* the gas-phase dissociative electron attachment e⁻ + GeMe3Et → GeMe3 + C2H5⁻: PBE0-D3(BJ)//ωB97X-D3(BJ) (remark: not checked against measurements) thermochemical threshold energy at 0 K 3.54 eV
* the reactant complex of the gas-phase ligand exchange Ir(MeCp)(cod) + AlH3 → IrH(cod) + AlH2(MeCp), singlet; cod: 1,5-cyclooctadiene: ωB97X-D3(BJ) Ir-C distance (bond that the reaction breaks) 2.22 Å, Ir-C Mayer bond order (bond that the reaction breaks) 2.02, Al-H distance (bond that the reaction breaks) 1.62 Å, Al-H Mayer bond order (bond that the reaction breaks) 0.94, Ir-H distance (bond that the reaction forms) 3.41 Å, Ir-H Mayer bond order (bond that the reaction forms) 0.00